Computed values

MACE-MPA-0 (machine-learned potential) predicts that intermetallic Y₂TiLi₆ [P6/mmm] has an elastic constant C44 of 18.94 GPa, a Poisson's ratio (Hill average) of 0.304, a longitudinal speed of sound in a polycrystal of 4.555 km/s, a transverse speed of sound in a polycrystal of 2.415 km/s and an elastic Debye temperature of 289.1 K. MACE-MPA-0+D3(BJ) (machine-learned potential) predicts that GeBiTe₃ [R3̄] has an elastic constant C44 of 19.36 GPa and a Poisson's ratio (Hill average) of 0.282. EAM (force field) gives intermetallic Ti₂Co₃Mg₂ [R3m] (remark: doubtful: it relaxed to a cell whose proportions differ from the given one's by over 8%) an elastic constant C44 of 30.04 GPa, a Poisson's ratio (Hill average) of 0.347, a longitudinal speed of sound in a polycrystal of 5.681 km/s, a transverse speed of sound in a polycrystal of 2.747 km/s and an elastic Debye temperature of 364.7 K. DFT-HSE06 predicts that intermetallic Fe₉Co₂Mn [P4/mmm] has an elastic constant C44 of -60.49 GPa and a largest spin moment on one atom of 3.976 μB. DFT-r2SCAN predicts that InAl₅As₄Sb₂ [P3m1] has an elastic constant C44 of 28.41 GPa, a Poisson's ratio (Hill average) of 0.269, a Vickers hardness (empirical estimate) of 5.261 GPa, a longitudinal speed of sound in a polycrystal of 5.094 km/s, a transverse speed of sound in a polycrystal of 2.863 km/s and an elastic Debye temperature of 320.9 K. r2SCAN+D3(BJ) predicts that CaIn₂O₄ (calcium indium oxide) [I4/mmm] (remark: doubtful: the cell is unstable against strain in DFT) has an elastic constant C44 of 12.02 GPa and a Poisson's ratio (Hill average) of 0.369. MACE-MPA-0 (machine-learned potential) predicts that Cs₂Eu₂PAs [P4mm] has an elastic constant C44 of 4.94 GPa, a Poisson's ratio (Hill average) of 0.332, a longitudinal speed of sound in a polycrystal of 2.509 km/s, a transverse speed of sound in a polycrystal of 1.259 km/s and an elastic Debye temperature of 124.5 K. PET-OMAD-S (machine-learned potential) gives B₄P₃Bi [I4̄2m] an elastic constant C44 of 125.6 GPa, a Poisson's ratio (Hill average) of 0.197, a longitudinal speed of sound in a polycrystal of 7.202 km/s, a transverse speed of sound in a polycrystal of 4.424 km/s and an elastic Debye temperature of 615.5 K. DFT (LDA) predicts that ZrSn₃Se₈ (zirconium tin selenide) [P3̄m1] has an elastic constant C44 of 11.77 GPa and a Poisson's ratio (Hill average) of 0.309. PET-OMat-S (machine-learned potential) predicts that intermetallic Co₄NiAg₃ [R3̄m] has an elastic constant C44 of 49.41 GPa, a Poisson's ratio (Hill average) of 0.325, a longitudinal speed of sound in a polycrystal of 4.760 km/s, a transverse speed of sound in a polycrystal of 2.421 km/s and an elastic Debye temperature of 339.2 K. MACE-MPA-0 (machine-learned potential) gives SrMgSSe [R3m] an elastic constant C44 of 32.31 GPa, a Poisson's ratio (Hill average) of 0.273, a longitudinal speed of sound in a polycrystal of 4.870 km/s, a transverse speed of sound in a polycrystal of 2.723 km/s and an elastic Debye temperature of 311.7 K. SevenNet-l3i5 (machine-learned potential) predicts that intermetallic TaIrNi₂ [P4/mmm] has an elastic constant C44 of 78.66 GPa, a Poisson's ratio (Hill average) of 0.380, a longitudinal speed of sound in a polycrystal of 4.769 km/s, a transverse speed of sound in a polycrystal of 2.100 km/s and an elastic Debye temperature of 296.6 K. PET-MAD-S 1.6 (machine-learned potential) gives LiCu₂SbS₄ [I4̄2m] an elastic constant C44 of 32.92 GPa, a Poisson's ratio (Hill average) of 0.318, a longitudinal speed of sound in a polycrystal of 4.709 km/s, a transverse speed of sound in a polycrystal of 2.431 km/s and an elastic Debye temperature of 297.9 K. MACE-MPA-0 (machine-learned potential) gives intermetallic HfNb₃Mo₃Al [R3] an elastic constant C44 of 82.97 GPa, a Poisson's ratio (Hill average) of 0.345, a longitudinal speed of sound in a polycrystal of 5.241 km/s, a transverse speed of sound in a polycrystal of 2.551 km/s and an elastic Debye temperature of 330.3 K. PET-OMat-S (machine-learned potential) predicts that ZrHfN₂ (zirconium hafnium nitride) [P3m1] has an elastic constant C44 of 164.2 GPa, a Poisson's ratio (Hill average) of 0.268, a longitudinal speed of sound in a polycrystal of 6.362 km/s, a transverse speed of sound in a polycrystal of 3.582 km/s and an elastic Debye temperature of 519.6 K. DFT-r2SCAN predicts that SrAuS₂ (strontium gold sulfide) [R3̄m] (remark: doubtful: the cell's symmetry or starting geometry may have kept it from a lower structure) has an elastic constant C44 of -1.95 GPa.